Task: estimate the GFN1-xTB (tight binding) result for Nb2S5 (I4/mmm) (at 6 GPa).
Answer: average DOS within approximately ±0.2 eV of the Fermi level 1.231 states/eV per atom

Task: estimate the PBE result for YCoGa5 (P4/mmm) (+4.5% biaxial strain in the (001) plane, other dimensions held).
Answer: average DOS within approximately ±0.2 eV of the Fermi level 0.358 states/eV per atom, strain energy Es 37.54 meV/atom and mean in-plane stress (negative in compression) 7.119 GPa